According to r2SCAN meta-GGA, a neutral Va_Sr center in rhombohedral Ag4SrSb2 (#166) (Sr-rich growth conditions) has an unrelaxed defect formation energy of 3.21 eV and a ΔM_tot of 0.0 μB.

At the r2SCAN+rVV10 level, the (001) surface of CuHg2InSe4 (Cm) (ending in Cu over Se and, on the other side, ending in Hg over Se) shows a mean specific surface energy of 0.39 J/m^2 and an average tensile surface stress (τ11 + τ22)/2 of -0.1 N/m.

At the r2SCAN+rVV10 level, a (110)-oriented surface of orthorhombic CdHg3Se4 (#31) (HgSe termination above HgSe, HgSe and CdSe) shows a half the trace of the surface stress tensor (tensile positive) of 0.3 N/m.

At the r2SCAN+rVV10 level, the (10-12) surface of BaAuP (P63/mmc) (ending in AuP over 2 Ba) shows a vacuum work function of 2.90 eV.

At the r2SCAN+rVV10 with HSE06 band edges level, a Se_W center in hexagonal tungsten sulfoselenide (#187) (1d position, fractional coordinates 1/3, 2/3, 0.5) shows an unpaired-spin count for q = +1 of 1, an unpaired-spin count for q = 0 of 0.00 and an unpaired-spin count for q = -1 of 1.

At the r2SCAN meta-GGA level, a (10-1)-oriented surface of monoclinic NbTi2C2 (#15) (NbTi2C2 termination above NbTi2C2) shows a vacuum work function of 3.84 eV.

According to r2SCAN+rVV10, tetragonal Sr2S (#129) has a calculated bandgap in the monolayer limit of 0.00 eV.

According to r2SCAN+rVV10, triclinic C34H32N4O8Zn2 (#2) has an exfoliation energy without layer relaxation of 22.0 meV/Å², a stacking period per layer in the parent crystal of 7.33 Å and a shortest interlayer contact of 2.04 Å.

According to r2SCAN+rVV10, a neutral Va_Ge center in tetragonal Cd2GeSiAs4 (#82) (Ge-rich growth conditions) (remark: ends as As on Ge's site beside a vacancy of As) has a ΔM_tot of 0.0 μB.

At the r2SCAN meta-GGA level, the (101) surface of ThCr2Si2-type BaRu2As2 (I4/mmm) (ending in As over Ru) shows a vacuum work function of 4.18 eV.

According to HSE06 hybrid DFT, the (001) surface of TbFeO3 (Pnma) (ending in 2 O over O, from the bulk band edges) (remark: 4f levels left out) has an E_vac − E_CBM of 2.90 eV.

At the r2SCAN+rVV10 level, orthorhombic HfSiTe4 (#36) shows an energy above the convex hull of 31 meV atom⁻¹, a cohesive energy per atom of 4.09 eV per atom, a calculated density of 6.84 g/cm³ and a formation energy E_f calculated with spin–orbit coupling (SOC) of -0.492 eV per atom.

At the r2SCAN+rVV10 level, monoclinic PtLiBr4 (#14) shows an E_exfol of 15.1 meV/Å², an exfoliation energy per atom of 63 meV atom⁻¹ and a monolayer ionization energy of 6.34 eV.

According to r2SCAN+U, a random alloy of Ni0.5Mg1.5V2O7 (P21/c) has a formation energy of -2.52 eV per atom.

According to HSE06 hybrid DFT, the (112) surface of LaNbO4 (I41/a) (ending in O over 2 O, from the bulk band edges) has an E_vac − E_CBM of 2.32 eV.

According to r2SCAN meta-GGA, a neutral Sm vacancy in SmCo4B4 (P42/n) (Sm-rich) has a ΔEf of 3.86 eV.